| Formula | Symmetry | System | Theory | E_f [eV] |
|---|---|---|---|---|
| K2TiS3 | No. 15 | neutral vacant sulfur site (3-fold site), 24-atom cell, μi = μi(pure element) | DFT-PBEsol | 2.83 |